Computed values

As measured, Pt (Fm-3m) at ambient pressure has a melting point of 1769 °C (freezing point). Pt [Fm-3m] (at 6 GPa) was studied in r2SCAN meta-GGA, where its DOS within ~0.2 eV of EF equals 1.697 states/eV per atom, its avg. Fermi velocity vF equals 4.490 10⁵ m/s and its melting point equals 1825 K.